Calculated properties

Formula & Symmetry & Method & Result \\
\hline
CrV & Imma, no. 74 & r²SCAN & 66 component of the elastic stiffness tensor in Voigt notation 33.9 GPa \\
IrY6Te5 & C2/m, no. 12 & r²SCAN+rVV10 & 15 component of the elastic stiffness tensor in Voigt notation -8.0 GPa; 35 component of the elastic stiffness tensor in Voigt notation 2.3 GPa \\